Relaxed structures from a DFT study of these cases:
- tricarbonyl(2,3-dimethylbutadiene)ruthenium adsorbed on Si(100)-(2×1), with one OH and one H on each dimer, and every OH on the same side of the row
- the reaction O-H* + Ru(dmbd)(CO)3 → O-Ru(CO)3(dmbd·H)* (Ru(dmbd)(CO)3 = tricarbonyl(2,3-dimethylbutadiene)ruthenium) on Si(100)-(2×1), with one OH and one H on each dimer, and every OH on the same side of the row
- the reaction Si-H* + Ru(dmbd)(CO)3 → Si-Ru(CO)3(dmbd·H)* (Ru(dmbd)(CO)3 = tricarbonyl(2,3-dimethylbutadiene)ruthenium) on Si(100)-(2×1), with one OH and one H on each dimer, and every OH on the same side of the row
- the reaction Ru(dmbd)(CO)3 → Ru(dmbd)(CO)2* + CO (Ru(dmbd)(CO)3 = tricarbonyl(2,3-dimethylbutadiene)ruthenium) on Si(100)-(2×1), with one OH and one H on each dimer, and every OH on the same side of the row

They can include metastable forms and reference structures, such as a clean host or a free molecule. Learned potentials proposed many of the starting structures, and made any amorphous part.

A slab (C9H34O7RuSi56), relaxed in r2SCAN+rVV10 with the first 32 atoms held:
107
Lattice="10.8715 0 0 0 10.8715 0 0 0 32.5" pbc="T T F"
H 0.806 0.806 6.006
H 6.239 0.804 6
H 1.912 1.912 6.006
H 7.35 1.914 6
H 3.524 3.524 6.006
H 8.957 3.522 6
H 4.63 4.63 6.006
H 10.068 4.632 6
H 0.804 6.239 6
H 6.242 6.242 6.006
H 7.348 7.348 6.006
H 1.914 7.35 6
H 3.522 8.957 6
H 8.959 8.959 6.006
H 4.632 10.068 6
H 10.066 10.066 6.006
Si 0 0 6.928
Si 5.436 0 6.928
Si 2.718 2.718 6.928
Si 8.154 2.718 6.928
Si 0 5.436 6.928
Si 5.436 5.436 6.928
Si 2.718 8.154 6.928
Si 8.154 8.154 6.928
Si 4.077 1.359 8.287
Si 9.513 1.359 8.287
Si 1.359 4.077 8.287
Si 6.795 4.077 8.287
Si 4.077 6.795 8.287
Si 9.513 6.795 8.287
Si 1.359 9.513 8.287
Si 6.795 9.513 8.287
Si 8.128 0.022 9.644
Si 5.45 2.692 9.645
Si 10.851 2.742 9.644
Si 8.181 5.42 9.643
Si 2.694 5.455 9.645
Si 0.016 8.125 9.643
Si 5.415 8.179 9.643
Si 2.746 10.858 9.643
Si 1.373 1.373 10.923
Si 4.063 4.065 10.927
Si 6.805 6.807 10.92
Si 9.501 9.501 10.919
Si 6.786 1.354 11.08
Si 9.519 4.083 11.079
Si 1.35 6.785 11.08
Si 4.085 9.523 11.078
Si 5.463 5.412 12.207
Si 0.03 10.842 12.2
Si 2.707 2.728 12.287
Si 8.143 8.163 12.273
Si 2.721 8.151 12.447
Si 8.156 2.717 12.455
Si 0.003 5.425 12.503
Si 5.441 10.87 12.502
Si 9.595 1.262 13.638
Si 4.158 6.709 13.644
Si 6.733 4.137 13.72
Si 9.44 6.862 13.737
Si 1.301 9.566 13.71
Si 4.009 1.427 13.752
Si 1.414 4.01 13.811
Si 6.858 9.45 13.795
Si 2.21 0.483 14.94
Si 0.456 2.152 14.944
Si 4.931 3.24 14.938
Si 7.641 5.933 14.943
Si 5.895 7.614 14.943
Si 10.383 8.652 14.932
Si 8.702 10.39 14.939
Si 3.247 4.98 14.957
H 2.549 0.089 16.341
H 5.312 2.912 16.346
H 7.999 5.56 16.348
H 10.759 8.3 16.335
O 8.378 0.056 16.479
O 10.66 2.367 16.461
O 2.913 5.526 16.493
O 5.249 7.908 16.457
H 3.436 6.299 16.744
H 8.981 0.757 16.762
H 0.414 2.645 17.139
H 5.798 7.688 17.214
H 5.902 0.884 17.261
H 7.389 2.349 17.559
O 2.368 2.735 17.803
H 4.539 0.024 18
C 5.559 0.374 18.159
H 6.196 10.365 18.28
C 3.241 2.934 18.526
O 5.639 5.793 18.479
C 7.718 2.508 18.585
H 8.062 3.538 18.685
H 8.582 1.86 18.767
C 5.238 4.817 18.936
C 5.644 1.217 19.394
C 6.655 2.204 19.597
Ru 4.674 3.189 19.747
H 3.811 0.462 20.221
C 4.662 1.097 20.438
C 6.579 2.946 20.827
H 7.253 3.79 20.92
C 3.694 3.891 21.236
H 4.97 1.079 21.477
H 6.385 2.433 21.761
O 3.132 4.279 22.154

A slab (C9H34O7RuSi56), relaxed in r2SCAN+rVV10 with the first 32 atoms held:
107
Lattice="10.8715 0 0 0 10.8715 0 0 0 32.5" pbc="T T F"
H 0.806 0.806 6.006
H 6.239 0.804 6
H 1.912 1.912 6.006
H 7.35 1.914 6
H 3.524 3.524 6.006
H 8.957 3.522 6
H 4.63 4.63 6.006
H 10.068 4.632 6
H 0.804 6.239 6
H 6.242 6.242 6.006
H 7.348 7.348 6.006
H 1.914 7.35 6
H 3.522 8.957 6
H 8.959 8.959 6.006
H 4.632 10.068 6
H 10.066 10.066 6.006
Si 0 0 6.928
Si 5.436 0 6.928
Si 2.718 2.718 6.928
Si 8.154 2.718 6.928
Si 0 5.436 6.928
Si 5.436 5.436 6.928
Si 2.718 8.154 6.928
Si 8.154 8.154 6.928
Si 4.077 1.359 8.287
Si 9.513 1.359 8.287
Si 1.359 4.077 8.287
Si 6.795 4.077 8.287
Si 4.077 6.795 8.287
Si 9.513 6.795 8.287
Si 1.359 9.513 8.287
Si 6.795 9.513 8.287
Si 8.133 0.025 9.644
Si 5.465 2.702 9.643
Si 10.847 2.74 9.644
Si 8.168 5.409 9.644
Si 2.696 5.46 9.643
Si 0.027 8.14 9.644
Si 5.413 8.174 9.645
Si 2.734 10.843 9.643
Si 1.346 1.348 10.92
Si 4.089 4.089 10.919
Si 6.784 6.784 10.926
Si 9.524 9.526 10.924
Si 6.803 1.367 11.08
Si 9.504 4.071 11.081
Si 1.365 6.803 11.078
Si 4.07 9.506 11.08
Si 2.751 2.686 12.199
Si 8.186 8.125 12.208
Si 10.86 0.014 12.28
Si 5.421 5.446 12.279
Si 8.159 2.714 12.504
Si 0.001 5.435 12.454
Si 2.722 8.147 12.498
Si 5.442 10.868 12.453
Si 1.441 3.979 13.631
Si 6.883 9.421 13.644
Si 4.018 1.413 13.715
Si 6.721 4.146 13.741
Si 9.455 6.853 13.727
Si 1.29 9.582 13.735
Si 9.574 1.3 13.808
Si 4.131 6.73 13.801
Si 2.225 0.501 14.937
Si 4.924 3.21 14.938
Si 3.169 4.878 14.935
Si 7.645 5.95 14.933
Si 10.366 8.654 14.942
Si 0.549 2.247 14.951
Si 5.96 7.696 14.951
Si 8.617 10.328 14.951
H 2.604 0.146 16.338
H 5.264 2.83 16.345
H 8.015 5.578 16.333
H 10.736 8.291 16.344
O 0.256 2.816 16.486
O 2.498 5.1 16.451
O 5.607 8.259 16.475
O 8.019 10.57 16.489
H 0.875 3.521 16.725
H 6.137 9.025 16.73
H 8.152 0.571 16.877
H 3.116 5.391 17.132
O 8.151 2.514 17.36
H 10.055 6.053 17.437
H 8.539 7.555 17.671
O 5.007 5.54 17.933
C 7.92 3.32 18.147
H 0.06 4.756 18.259
C 10.472 5.733 18.391
C 5.951 5.192 18.491
H 0.393 6.44 18.656
C 8.27 7.802 18.698
H 7.243 8.164 18.708
H 8.916 8.627 19.015
Ru 7.49 4.636 19.457
C 9.461 5.677 19.495
C 8.428 6.648 19.64
H 10.146 3.783 20.245
C 9.462 4.599 20.446
C 6.646 3.506 20.75
C 7.508 6.439 20.725
H 6.639 7.086 20.748
H 9.313 4.802 21.499
O 6.168 2.854 21.56
H 7.88 6.165 21.705

A slab (C9H34O7RuSi56), relaxed in r2SCAN+rVV10 with the first 32 atoms held:
107
Lattice="10.8715 0 0 0 10.8715 0 0 0 32.5" pbc="T T F"
H 0.806 0.806 6.006
H 6.239 0.804 6
H 1.912 1.912 6.006
H 7.35 1.914 6
H 3.524 3.524 6.006
H 8.957 3.522 6
H 4.63 4.63 6.006
H 10.068 4.632 6
H 0.804 6.239 6
H 6.242 6.242 6.006
H 7.348 7.348 6.006
H 1.914 7.35 6
H 3.522 8.957 6
H 8.959 8.959 6.006
H 4.632 10.068 6
H 10.066 10.066 6.006
Si 0 0 6.928
Si 5.436 0 6.928
Si 2.718 2.718 6.928
Si 8.154 2.718 6.928
Si 0 5.436 6.928
Si 5.436 5.436 6.928
Si 2.718 8.154 6.928
Si 8.154 8.154 6.928
Si 4.077 1.359 8.287
Si 9.513 1.359 8.287
Si 1.359 4.077 8.287
Si 6.795 4.077 8.287
Si 4.077 6.795 8.287
Si 9.513 6.795 8.287
Si 1.359 9.513 8.287
Si 6.795 9.513 8.287
Si 8.129 0.02 9.646
Si 5.454 2.685 9.642
Si 10.851 2.743 9.643
Si 8.181 5.423 9.644
Si 2.693 5.457 9.642
Si 0.011 8.129 9.645
Si 5.417 8.18 9.645
Si 2.748 10.856 9.643
Si 1.37 1.369 10.918
Si 4.066 4.062 10.913
Si 6.809 6.812 10.925
Si 9.494 9.5 10.931
Si 6.785 1.347 11.085
Si 9.516 4.084 11.077
Si 1.351 6.793 11.075
Si 4.091 9.526 11.082
Si 5.467 5.4 12.191
Si 0.03 10.844 12.203
Si 2.714 2.722 12.271
Si 8.136 8.167 12.3
Si 2.723 8.158 12.445
Si 8.153 2.714 12.453
Si -0.001 5.437 12.491
Si 5.445 10.864 12.521
Si 9.593 1.264 13.642
Si 4.159 6.696 13.617
Si 6.733 4.135 13.713
Si 1.303 9.572 13.714
Si 4.01 1.434 13.75
Si 1.417 4.017 13.772
Si 9.447 6.862 13.751
Si 6.853 9.448 13.843
Si 2.202 0.504 14.933
Si 0.461 2.181 14.919
Si 4.933 3.242 14.938
Si 3.244 4.97 14.926
Si 7.652 5.917 14.944
Si 5.884 7.571 14.944
Si 10.395 8.653 14.947
Si 8.717 10.399 14.969
H 2.52 0.141 16.348
H 5.306 2.928 16.349
H 7.99 5.523 16.345
H 10.806 8.302 16.339
O 10.688 2.45 16.442
O 5.151 7.714 16.442
O 8.425 0.087 16.509
O 2.883 5.517 16.458
O 5.355 0.163 16.643
H 3.467 6.244 16.717
H 8.988 0.829 16.767
H 0.33 2.996 17.045
H 5.61 8.182 17.158
C 5.693 10.55 17.624
O 8.427 8.044 18.014
H 3.264 7.982 18.181
H 2.695 9.633 18.418
C 7.589 8.687 18.462
H 4.685 6.517 18.78
C 3.026 8.731 18.932
Ru 6.205 9.726 19.27
H 2.181 8.361 19.521
H 6.056 6.17 19.838
C 5.068 6.627 19.793
C 4.173 9.036 19.849
H 3.76 0.272 19.917
C 7.341 0.272 19.88
O 8.012 1.123 20.247
C 5.126 8.054 20.253
C 4.388 10.368 20.342
H 4.413 6.057 20.46
C 6.185 8.513 21.111
H 6.988 7.81 21.3
H 4.647 10.529 21.381
H 5.96 9.162 21.948

A slab (C9H34O7RuSi56), relaxed in r2SCAN+rVV10 with the first 32 atoms held:
107
Lattice="10.8715 0 0 0 10.8715 0 0 0 32.5" pbc="T T F"
H 0.806 0.806 6.006
H 6.239 0.804 6
H 1.912 1.912 6.006
H 7.35 1.914 6
H 3.524 3.524 6.006
H 8.957 3.522 6
H 4.63 4.63 6.006
H 10.068 4.632 6
H 0.804 6.239 6
H 6.242 6.242 6.006
H 7.348 7.348 6.006
H 1.914 7.35 6
H 3.522 8.957 6
H 8.959 8.959 6.006
H 4.632 10.068 6
H 10.066 10.066 6.006
Si 0 0 6.928
Si 5.436 0 6.928
Si 2.718 2.718 6.928
Si 8.154 2.718 6.928
Si 0 5.436 6.928
Si 5.436 5.436 6.928
Si 2.718 8.154 6.928
Si 8.154 8.154 6.928
Si 4.077 1.359 8.287
Si 9.513 1.359 8.287
Si 1.359 4.077 8.287
Si 6.795 4.077 8.287
Si 4.077 6.795 8.287
Si 9.513 6.795 8.287
Si 1.359 9.513 8.287
Si 6.795 9.513 8.287
Si 8.134 0.024 9.644
Si 5.464 2.702 9.644
Si 10.847 2.739 9.643
Si 8.171 5.406 9.643
Si 2.695 5.461 9.643
Si 0.027 8.14 9.645
Si 5.412 8.175 9.642
Si 2.731 10.847 9.645
Si 1.342 1.35 10.927
Si 4.084 4.087 10.92
Si 6.785 6.783 10.917
Si 9.524 9.527 10.927
Si 6.805 1.366 11.079
Si 9.509 4.069 11.081
Si 1.365 6.802 11.08
Si 4.07 9.506 11.076
Si 2.74 2.693 12.209
Si 8.184 8.121 12.204
Si 10.859 0.013 12.289
Si 5.425 5.446 12.267
Si 5.442 10.866 12.449
Si 8.166 2.709 12.502
Si 0.003 5.434 12.458
Si 2.722 8.152 12.495
Si 6.881 9.416 13.64
Si 4.015 1.408 13.708
Si 1.442 3.991 13.658
Si 6.731 4.149 13.726
Si 9.454 6.852 13.722
Si 1.291 9.58 13.744
Si 9.573 1.297 13.822
Si 4.138 6.734 13.786
Si 2.229 0.502 14.946
Si 4.924 3.215 14.902
Si 3.192 4.892 14.939
Si 7.647 5.949 14.928
Si 5.963 7.686 14.946
Si 10.371 8.642 14.946
Si 8.616 10.306 14.947
Si 0.552 2.25 14.967
H 2.616 0.149 16.346
H 5.246 2.849 16.313
H 8.009 5.578 16.325
H 10.722 8.272 16.349
O 0.234 2.792 16.512
O 2.596 5.118 16.481
O 5.592 8.216 16.476
O 7.97 10.503 16.473
H 0.779 3.545 16.779
H 6.179 8.916 16.79
H 7.425 2.547 16.852
H 8.246 0.404 16.985
H 3.228 5.419 17.143
H 9.124 2.308 17.48
C 8.072 2.429 17.716
H 5.552 1.57 17.983
O 5.418 5.147 18.174
O 10.167 5.754 18.178
C 6.381 4.71 18.625
C 9.307 5.124 18.594
H 6.212 0.119 18.726
C 6.115 1.204 18.841
C 7.479 1.825 18.884
H 10.184 2.318 19.127
Ru 7.985 3.938 19.317
H 5.535 1.391 19.744
C 9.539 2.514 19.976
C 8.26 1.874 20.078
H 10.066 2.691 20.907
C 7.756 4.749 21.031
C 7.764 1.339 21.387
H 7.994 0.271 21.453
H 6.69 1.456 21.516
O 7.625 5.211 22.072
H 8.27 1.833 22.217

A slab (C9H34O7RuSi56), relaxed in r2SCAN+rVV10 with the first 32 atoms held:
107
Lattice="10.8715 0 0 0 10.8715 0 0 0 32.5" pbc="T T F"
H 0.806 0.806 6.006
H 6.239 0.804 6
H 1.912 1.912 6.006
H 7.35 1.914 6
H 3.524 3.524 6.006
H 8.957 3.522 6
H 4.63 4.63 6.006
H 10.068 4.632 6
H 0.804 6.239 6
H 6.242 6.242 6.006
H 7.348 7.348 6.006
H 1.914 7.35 6
H 3.522 8.957 6
H 8.959 8.959 6.006
H 4.632 10.068 6
H 10.066 10.066 6.006
Si 0 0 6.928
Si 5.436 0 6.928
Si 2.718 2.718 6.928
Si 8.154 2.718 6.928
Si 0 5.436 6.928
Si 5.436 5.436 6.928
Si 2.718 8.154 6.928
Si 8.154 8.154 6.928
Si 4.077 1.359 8.287
Si 9.513 1.359 8.287
Si 1.359 4.077 8.287
Si 6.795 4.077 8.287
Si 4.077 6.795 8.287
Si 9.513 6.795 8.287
Si 1.359 9.513 8.287
Si 6.795 9.513 8.287
Si 8.13 0.023 9.644
Si 5.453 2.695 9.644
Si 10.85 2.74 9.644
Si 8.177 5.419 9.644
Si 2.695 5.458 9.644
Si 0.02 8.128 9.643
Si 5.413 8.178 9.644
Si 2.744 10.852 9.643
Si 1.367 1.364 10.922
Si 4.07 4.073 10.926
Si 6.796 6.801 10.923
Si 9.507 9.506 10.919
Si 6.789 1.357 11.079
Si 9.515 4.08 11.077
Si 1.358 6.793 11.08
Si 4.081 9.518 11.082
Si 5.455 5.417 12.23
Si 0.024 10.846 12.22
Si 2.716 2.719 12.262
Si 8.149 8.157 12.255
Si 8.152 2.718 12.464
Si 0.006 5.43 12.482
Si 2.727 8.149 12.469
Si 5.441 10.87 12.492
Si 9.59 1.271 13.666
Si 4.012 1.431 13.739
Si 6.731 4.135 13.733
Si 4.162 6.712 13.692
Si 9.44 6.855 13.719
Si 1.3 9.567 13.729
Si 1.421 4.007 13.76
Si 6.867 9.449 13.764
Si 2.209 0.506 14.932
Si 0.465 2.187 14.938
Si 7.654 5.932 14.942
Si 10.365 8.645 14.925
Si 8.686 10.388 14.949
Si 4.93 3.227 14.953
Si 3.224 4.953 14.95
Si 5.93 7.63 14.951
H 2.566 0.148 16.34
H 8.024 5.568 16.343
H 10.713 8.253 16.323
H 5.299 2.863 16.356
O 8.308 0.001 16.492
O 10.717 2.481 16.456
O 2.753 5.43 16.471
O 5.405 7.962 16.496
H 8.815 0.759 16.806
H 3.344 6.054 16.905
H 5.683 8.806 16.871
H 0.456 2.878 17.089
H 1.954 8.874 17.311
H 0.471 10.357 17.6
O 5.378 10.683 17.676
H 3.359 8.079 18.026
C 2.325 8.378 18.207
O 2.122 2.874 18.344
H 1.73 7.47 18.349
C 4.557 0.057 18.443
C 0.125 10.446 18.63
H 10.572 0.57 18.764
H 10.186 9.722 18.767
C 2.555 1.937 18.854
C 2.24 9.232 19.435
C 1.208 10.197 19.635
Ru 3.171 0.357 19.711
H 4.106 8.534 20.239
C 3.245 9.155 20.459
C 1.294 0.102 20.842
H 0.603 0.933 20.93
C 4.191 1.126 21.143
H 2.96 9.157 21.504
H 1.524 10.491 21.784
O 4.779 1.555 22.025

A slab (C9H34O7RuSi56), relaxed in r2SCAN+rVV10 with the first 32 atoms held:
107
Lattice="10.8715 0 0 0 10.8715 0 0 0 32.5" pbc="T T F"
H 0.806 0.806 6.006
H 6.239 0.804 6
H 1.912 1.912 6.006
H 7.35 1.914 6
H 3.524 3.524 6.006
H 8.957 3.522 6
H 4.63 4.63 6.006
H 10.068 4.632 6
H 0.804 6.239 6
H 6.242 6.242 6.006
H 7.348 7.348 6.006
H 1.914 7.35 6
H 3.522 8.957 6
H 8.959 8.959 6.006
H 4.632 10.068 6
H 10.066 10.066 6.006
Si 0 0 6.928
Si 5.436 0 6.928
Si 2.718 2.718 6.928
Si 8.154 2.718 6.928
Si 0 5.436 6.928
Si 5.436 5.436 6.928
Si 2.718 8.154 6.928
Si 8.154 8.154 6.928
Si 4.077 1.359 8.287
Si 9.513 1.359 8.287
Si 1.359 4.077 8.287
Si 6.795 4.077 8.287
Si 4.077 6.795 8.287
Si 9.513 6.795 8.287
Si 1.359 9.513 8.287
Si 6.795 9.513 8.287
Si 8.13 0.021 9.644
Si 5.45 2.693 9.644
Si 10.85 2.743 9.645
Si 8.182 5.419 9.643
Si 2.693 5.457 9.644
Si 0.018 8.125 9.643
Si 5.415 8.178 9.644
Si 2.744 10.857 9.643
Si 1.367 1.37 10.924
Si 4.061 4.066 10.925
Si 6.805 6.803 10.921
Si 9.503 9.501 10.919
Si 6.789 1.356 11.078
Si 9.52 4.085 11.081
Si 1.352 6.787 11.081
Si 4.083 9.521 11.078
Si 5.461 5.408 12.207
Si 0.026 10.842 12.207
Si 2.706 2.725 12.28
Si 8.151 8.156 12.271
Si 5.44 0 12.493
Si 8.157 2.717 12.457
Si 0.006 5.43 12.503
Si 2.72 8.153 12.454
Si 9.593 1.264 13.649
Si 4.161 6.709 13.647
Si 4.011 1.431 13.743
Si 6.733 4.135 13.719
Si 9.45 6.865 13.746
Si 1.3 9.572 13.719
Si 1.415 4.008 13.802
Si 6.859 9.45 13.775
Si 2.218 0.491 14.942
Si 0.461 2.155 14.948
Si 4.938 3.23 14.946
Si 3.251 4.971 14.943
Si 7.642 5.936 14.931
Si 5.903 7.619 14.931
Si 10.378 8.667 14.944
Si 8.679 10.396 14.947
H 2.571 0.11 16.344
H 5.314 2.876 16.349
H 7.977 5.559 16.336
H 10.765 8.326 16.346
O 5.255 7.885 16.445
O 8.278 0.033 16.478
O 10.658 2.359 16.459
O 2.857 5.501 16.47
H 8.852 0.733 16.812
H 3.4 6.223 16.812
H 0.318 2.788 17.144
H 5.759 8.414 17.07
H 0.461 5.396 17.214
H 9.904 6.419 17.68
H 1.752 4.116 17.97
C 10.571 5.612 17.956
H 8.049 3.857 18.345
C 10.006 4.572 18.769
H 8.091 5.511 18.94
C 1.44 3.806 18.961
O 3.018 7.385 18.98
C 8.538 4.524 19.062
C 0.054 3.621 19.306
C 2.143 6.757 19.375
H 2.153 3.171 19.475
H 10.194 1.638 19.585
Ru 0.689 5.647 19.926
H 8.313 4.163 20.065
C 10.501 2.492 20.198
C 10.39 6.992 20.604
H 0.462 2.163 20.819
H 9.667 2.753 20.846
O 9.661 7.798 20.968
C 1.303 5.142 21.667
O 1.676 4.808 22.698

A slab (H24O4Si56), relaxed in r2SCAN+rVV10 with the first 32 atoms held:
84
Lattice="10.8715 0 0 0 10.8715 0 0 0 32.5" pbc="T T F"
H 0.806 0.806 6.006
H 6.239 0.804 6
H 1.912 1.912 6.006
H 7.35 1.914 6
H 3.524 3.524 6.006
H 8.957 3.522 6
H 4.63 4.63 6.006
H 10.068 4.632 6
H 0.804 6.239 6
H 6.242 6.242 6.006
H 7.348 7.348 6.006
H 1.914 7.35 6
H 3.522 8.957 6
H 8.959 8.959 6.006
H 4.632 10.068 6
H 10.066 10.066 6.006
Si 0 0 6.928
Si 5.436 0 6.928
Si 2.718 2.718 6.928
Si 8.154 2.718 6.928
Si 0 5.436 6.928
Si 5.436 5.436 6.928
Si 2.718 8.154 6.928
Si 8.154 8.154 6.928
Si 4.077 1.359 8.287
Si 9.513 1.359 8.287
Si 1.359 4.077 8.287
Si 6.795 4.077 8.287
Si 4.077 6.795 8.287
Si 9.513 6.795 8.287
Si 1.359 9.513 8.287
Si 6.795 9.513 8.287
Si 8.132 0.023 9.644
Si 5.458 2.698 9.644
Si 10.849 2.741 9.644
Si 8.174 5.414 9.643
Si 2.696 5.459 9.644
Si 0.023 8.133 9.643
Si 5.413 8.176 9.644
Si 2.739 10.849 9.644
Si 1.356 1.357 10.922
Si 4.077 4.079 10.923
Si 6.791 6.792 10.922
Si 9.513 9.514 10.922
Si 6.796 1.362 11.079
Si 9.512 4.077 11.079
Si 1.361 6.797 11.08
Si 4.076 9.512 11.079
Si 2.729 2.704 12.236
Si 5.441 5.428 12.249
Si 8.166 8.139 12.234
Si 0.007 10.863 12.247
Si 8.159 2.716 12.48
Si 0.004 5.434 12.474
Si 2.723 8.151 12.482
Si 5.439 10.869 12.472
Si 9.582 1.281 13.73
Si 4.014 1.422 13.728
Si 1.431 3.995 13.708
Si 6.733 4.144 13.733
Si 4.146 6.717 13.736
Si 9.45 6.858 13.729
Si 6.867 9.43 13.705
Si 1.297 9.579 13.734
Si 2.219 0.506 14.942
Si 0.5 2.214 14.945
Si 4.938 3.217 14.938
Si 3.209 4.913 14.943
Si 7.654 5.941 14.943
Si 5.938 7.652 14.947
Si 10.371 8.655 14.939
Si 8.643 10.353 14.941
H 2.585 0.148 16.346
H 5.295 2.85 16.343
H 8.021 5.58 16.346
H 10.731 8.289 16.343
O 10.862 2.622 16.477
O 2.657 5.259 16.478
O 5.438 8.069 16.48
O 8.089 10.712 16.472
H 0.539 3.264 16.94
H 5.978 8.73 16.926
H 8.633 0.443 16.988
H 3.228 5.816 17.017

A slab (H24O4Si56), relaxed in r2SCAN+rVV10 with the first 32 atoms held:
84
Lattice="10.8715 0 0 0 10.8715 0 0 0 32.5" pbc="T T F"
H 0.806 0.806 6.005
H 6.239 0.804 6
H 1.912 1.912 6.005
H 7.35 1.914 6
H 3.524 3.524 6.005
H 8.957 3.522 6
H 4.63 4.63 6.005
H 10.068 4.632 6
H 0.804 6.239 6
H 6.242 6.242 6.005
H 7.348 7.348 6.005
H 1.914 7.35 6
H 3.522 8.957 6
H 8.959 8.959 6.005
H 4.632 10.068 6
H 10.066 10.066 6.005
Si 0 0 6.928
Si 5.436 0 6.928
Si 2.718 2.718 6.928
Si 8.154 2.718 6.928
Si 0 5.436 6.928
Si 5.436 5.436 6.928
Si 2.718 8.154 6.928
Si 8.154 8.154 6.928
Si 4.077 1.359 8.287
Si 9.513 1.359 8.287
Si 1.359 4.077 8.287
Si 6.795 4.077 8.287
Si 4.077 6.795 8.287
Si 9.513 6.795 8.287
Si 1.359 9.513 8.287
Si 6.795 9.513 8.287
Si 8.131 0.023 9.643
Si 5.458 2.697 9.643
Si 10.848 2.74 9.644
Si 8.175 5.414 9.643
Si 2.696 5.459 9.643
Si 0.022 8.133 9.643
Si 5.413 8.176 9.644
Si 2.739 10.85 9.643
Si 1.358 1.359 10.922
Si 4.079 4.08 10.921
Si 6.794 6.795 10.922
Si 9.514 9.516 10.922
Si 6.795 1.359 11.079
Si 9.51 4.076 11.079
Si 1.359 6.795 11.079
Si 4.075 9.512 11.079
Si 2.731 2.708 12.237
Si 5.446 5.428 12.245
Si 8.167 8.143 12.237
Si 0.009 10.864 12.246
Si 8.156 2.713 12.48
Si 0.002 5.432 12.474
Si 2.72 8.149 12.479
Si 5.439 10.868 12.474
Si 9.591 1.289 13.729
Si 4.014 1.422 13.728
Si 1.44 4.006 13.711
Si 6.729 4.139 13.733
Si 4.156 6.725 13.727
Si 9.449 6.858 13.728
Si 6.876 9.441 13.713
Si 1.293 9.574 13.733
Si 2.218 0.499 14.938
Si 0.519 2.225 14.943
Si 4.93 3.218 14.942
Si 3.223 4.938 14.945
Si 7.654 5.935 14.94
Si 5.952 7.66 14.943
Si 10.367 8.653 14.942
Si 8.659 10.372 14.947
H 2.586 0.14 16.342
H 5.291 2.852 16.346
H 8.023 5.574 16.342
H 10.728 8.287 16.346
O 8.259 0.015 16.479
O 0.16 2.769 16.476
O 2.82 5.455 16.476
O 5.583 8.202 16.475
H 2.17 4.917 16.94
H 7.615 10.345 16.947
H 10.449 2.208 16.998
H 4.975 7.654 16.982

A slab (C9H34O7RuSi56), relaxed in r2SCAN+rVV10 with the first 32 atoms held:
107
Lattice="10.8715 0 0 0 10.8715 0 0 0 32.5" pbc="T T F"
H 0.806 0.806 6.005
H 6.239 0.804 6
H 1.912 1.912 6.005
H 7.35 1.914 6
H 3.524 3.524 6.005
H 8.957 3.522 6
H 4.63 4.63 6.005
H 10.068 4.632 6
H 0.804 6.239 6
H 6.242 6.242 6.005
H 7.348 7.348 6.005
H 1.914 7.35 6
H 3.522 8.957 6
H 8.959 8.959 6.005
H 4.632 10.068 6
H 10.066 10.066 6.005
Si 0 0 6.928
Si 5.436 0 6.928
Si 2.718 2.718 6.928
Si 8.154 2.718 6.928
Si 0 5.436 6.928
Si 5.436 5.436 6.928
Si 2.718 8.154 6.928
Si 8.154 8.154 6.928
Si 4.077 1.359 8.287
Si 9.513 1.359 8.287
Si 1.359 4.077 8.287
Si 6.795 4.077 8.287
Si 4.077 6.795 8.287
Si 9.513 6.795 8.287
Si 1.359 9.513 8.287
Si 6.795 9.513 8.287
Si 8.135 0.02 9.64
Si 5.462 2.7 9.639
Si 10.848 2.742 9.648
Si 8.169 5.413 9.645
Si 2.691 5.464 9.64
Si 0.028 8.136 9.643
Si 2.736 10.843 9.643
Si 5.414 8.175 9.651
Si 1.35 1.345 10.921
Si 4.081 4.088 10.908
Si 6.794 6.791 10.935
Si 9.522 9.519 10.92
Si 6.801 1.36 11.068
Si 9.509 4.085 11.083
Si 1.364 6.802 11.084
Si 4.062 9.503 11.086
Si 2.745 2.694 12.201
Si 8.197 8.133 12.234
Si 5.417 5.443 12.258
Si 10.865 10.869 12.267
Si 5.443 10.863 12.448
Si 8.159 2.712 12.475
Si 10.87 5.453 12.477
Si 2.707 8.151 12.513
Si 1.454 4.001 13.648
Si 4.029 1.419 13.701
Si 6.718 4.136 13.704
Si 6.882 9.431 13.66
Si 9.577 1.299 13.76
Si 4.14 6.729 13.787
Si 9.476 6.888 13.776
Si 1.245 9.561 13.762
Si 2.229 0.499 14.897
Si 0.558 2.234 14.904
Si 4.942 3.205 14.93
Si 3.206 4.889 14.944
Si 7.652 5.919 14.905
Si 5.993 7.662 14.935
Si 8.616 10.37 14.94
Si 10.358 8.672 15.101
H 2.591 0.2 16.319
H 5.307 2.831 16.331
H 7.95 5.531 16.314
O 8.076 10.868 16.436
O 0.323 2.814 16.457
O 2.66 5.228 16.489
O 5.77 8.162 16.51
O 2.963 8.246 16.65
H 2.069 4.537 16.815
H 10.424 6.511 16.825
H 4.851 8.248 16.782
H 7.419 10.282 16.831
H 10.444 4.834 16.903
C 1.872 8.172 16.992
H 0.027 2.153 17.094
H 8.221 8.11 17.067
C 10.439 5.68 17.6
Ru 0.026 8.21 17.55
C 10.813 10.035 17.703
O 10.77 0.301 17.87
C 8.784 8.056 18.006
H 0.509 5.608 18.145
H 8.632 3.623 18.159
C 9.226 5.653 18.481
H 8.426 8.888 18.618
C 8.481 6.753 18.688
H 6.39 7.086 18.864
C 8.93 4.275 18.99
H 9.825 3.825 19.43
C 7.224 6.78 19.503
C 0.283 7.961 19.473
H 8.139 4.251 19.735
H 6.973 5.824 19.959
H 7.302 7.528 20.298
O 0.439 7.942 20.602
